Calculated properties

formula & system & theory & remark & result \\
\hline
hydroxylated α-Al2O3(0001), with 15.3 bridging OH per nm² & reaction O-H* + Al(iBu)3 → O-Al(iBu)2* + isobutane (first ligand exchange), 1.37 nm² supercell & r2SCAN+rVV10 & - & position of the slab's highest filled level on the vacuum scale following the reaction and release of any volatile product -5.53 eV; lowest unoccupied energy level of the product slab with respect to vacuum, without any gaseous by-product -1.01 eV; change in outward dipole moment per cell from the pre-reaction to the post-reaction surface (any gaseous product removed) -0.48 e Å \\
(101)-oriented alpha-cristobalite SiO2 with a silanol number of 4.9 OH/nm2 (all single silanols) & reaction O-Mg(C5H5)* + H2 → O-MgH* + CpH (co-reactant's ligand exchange; following O-H* + MgCp2 → O-Mg(C5H5)* + CpH; the grafted Mg is bonded to one O and one OH of the surface), 1.63 nm² supercell & r2SCAN+rVV10 & - & ε_HOMO of the starting slab relative to the vacuum level -5.92 eV; position of the initial slab's lowest empty electronic state relative to E_vac -1.74 eV; change in the supercell dipole moment along the outward surface normal from the pre-reaction surface to the TS 0.36 e Å; Hirshfeld charge on the reacting Mg atom in the transition state 0.46 e \\
Si(100)-(2×1), with one H on each dimer atom & etch step (*Si)2SiBr2 + Br2(g) → (*Si)SiBr3 + *SiBr (Br2 breaking the Si-Si back bond; once the site has reacted with 1 HBr), 1.18 nm² cell & r2SCAN+rVV10 & its k-points omit Γ, so the gap may be too wide & position of the slab's highest filled level prior to reaction, with the vacuum level set to zero -5.41 eV; lowest unoccupied orbital energy of the initial slab on the absolute vacuum scale -3.68 eV; highest occupied eigenvalue of the reacted slab, referenced to the vacuum level, with no gas-phase products present -5.68 eV; vacuum-aligned lowest unoccupied level of the product slab, free of gaseous products -3.94 eV \\
β-Si3N4(10-10) (NH2: 4.5 nm⁻², NH: 4.5 nm⁻²) & etch step (*N)3Si(OH) + H2O(g) + H2O(g) → (*N)2Si(OH)2 + *NH + H2O(g) (H2O breaking the Si-N back bond, with a second H2O as the proton's relay), 1.32 nm² surface cell & r2SCAN+rVV10 & - & highest occupied eigenvalue of the reacted slab, referenced to the vacuum level, with no gas-phase products present -4.68 eV; vacuum-aligned lowest unoccupied level of the product slab, free of gaseous products -0.73 eV; change in outward dipole moment per cell after the reaction step and removal of any gaseous product, relative to the surface before the step 0.18 e Å \\